Simulation summary

- the reaction SiH3OC(CH3)(CHC(CH3)(O))* → SiH2OC(CH3)(CHC(CH3)(O))* + H* on Ir(100): optB88-vdW//rev-vdW-DF2 (remark: the same calculation in rev-vdW-DF2 missed its lab check; it probably has a faster way to split; the saddle is mainly another motion than the bond's breaking) TS energy vs. gas-phase reactant -1.94 eV
- reaction MoH2Cp2* → MoHCp2* + H* on Mo(110) precovered with 11.4 H per nm², slab cell with a surface area of 1.75 nm²: r2SCAN+rVV10//rev-vdW-DF2 (remark: the same calculation in rev-vdW-DF2 missed its lab check on clean surfaces' barriers) TS energy vs. gas-phase reactant -3.79 eV, transition-state energy relative to that on the clean surface, both referenced to the gas phase 1.09 eV
- the reaction SiH3CH3* → SiH2CH3* + H* on Si-terminated C54-TiSi2(111) precovered with 8.8 Br per nm², 1.36 nm² cell: rev-vdW-DF2 (remark: this method missed its lab check on clean surfaces' barriers; the layer has a lower arrangement that the search missed; the surface itself rearranges; the search may have missed a lower arrangement of the layer; may include a further rebuilding of the surface; the layer is metastable) TS energy vs. gas-phase reactant 0.70 eV
- breakdown of RhCl(PF₃)₂* into RhCl(PF₃)* and PF₃* on an Rh(111) surface carrying a preadsorbed Al layer of 11.4 atoms per nm², slab cell with a surface area of 1.57 nm²: rev-vdW-DF2 (remark: this method missed its lab check on clean surfaces' barriers; the surface itself rearranges; counts from the reactant's rearranged layer; the top may be too high, as its layer is in a higher form than the reactant's; the search may have missed a lower arrangement of the layer) TS energy vs. gas-phase reactant -3.39 eV
- reaction Si2H6* → 2 SiH3* on Si-terminated IrSi(011) (axes b < a < c) precovered with 4.4 PF3 per nm², slab cell with a surface area of 1.57 nm²: RPBE//rev-vdW-DF2 (remark: only an estimate, as no saddle converged; further bonds break past the saddle) TS energy vs. gas-phase reactant 2.35 eV
- HCOOH* → HCOO* + H* on Ru(101̄5) precovered with 8.9 CO/nm², slab cell with a surface area of 1.35 nm²: r2SCAN+rVV10//rev-vdW-DF2 (remark: the same calculation in rev-vdW-DF2 missed its lab check on clean surfaces' barriers; the search may have missed a lower arrangement of the layer; any barrier to entering the layer is left out) TS energy vs. gas-phase reactant -0.67 eV
- reaction Ni(CH2CHCH2)(Cp)* → Ni(cyclo[CCHCHCHCH])(CH2CHCH2)* + H* on Al/Ni-terminated NiAl(110) precovered with 3.0 (Cp) per nm², slab cell with a surface area of 1.64 nm²: RPBE//rev-vdW-DF2 TS energy vs. gas-phase reactant 2.94 eV
- reaction Ru(C6H6)(chd)* → Ru(cyclo[CCHCHCHCHCH])(chd)* + H* on Al-terminated RuAl(100) precovered with 1.9 CH3CH(CH2)CH3 per nm², 1.61 nm² cell, chd: 1,3-cyclohexadiene: r2SCAN+rVV10//rev-vdW-DF2 (remark: the same calculation in rev-vdW-DF2 missed its lab check on clean surfaces' barriers; the barrier may be too low, as DFT didn't follow the whole path; any barrier to entering the layer is left out) TS energy vs. gas-phase reactant -0.10 eV
- reaction Cu(P(CH3)3)(Cp)* → Cu(P(CH3)3)* + (Cp)* on Al-terminated θ-CuAl2(001) precovered with 16.4 H per nm², slab cell with a surface area of 1.83 nm²: RPBE//rev-vdW-DF2 (remark: the saddle has no imaginary mode on a rigid slab; the surface itself rearranges; may include a further rebuilding of the surface; any barrier to entering the layer is left out; the top lies below the separated reactants or products) TS energy vs. gas-phase reactant 0.43 eV
- reaction CO* → C* + O* on Si-terminated Mo3Si(110) precovered with 3.0 CO per nm², slab cell with a surface area of 1.35 nm²: RPBE//rev-vdW-DF2 (remark: any barrier to entering the layer is left out) TS energy vs. gas-phase reactant 0.83 eV
- reaction Hf(CH3)2Cp2* → Hf(CH3)Cp2* + CH3* on Hf/N-terminated HfN(100): RPBE//rev-vdW-DF2 TS energy vs. gas-phase reactant 1.33 eV
- SiHCl₃* dissociation into SiCl₃* and H* on Si-terminated TaSi₂(101̄2) with 6.5 preadsorbed I atoms per nm², slab cell with a surface area of 1.53 nm²: RPBE//rev-vdW-DF2 (remark: the barrier may be too high, as the path starts above the reactants' lowest state; the surface itself rearranges; the layer rearranges into a higher form than its reference, and a lower one may exist; the search may have missed a lower arrangement of the layer) TS energy vs. gas-phase reactant 4.45 eV
- the reaction Co(acac)2* → Co(acac)* + acac* on Co/Si-terminated CoSi(100) precovered with 10.2 H per nm², 1.56 nm² cell, acac: acetylacetonate: RPBE//rev-vdW-DF2 (remark: DFT didn't follow the whole path) TS energy vs. gas-phase reactant 2.45 eV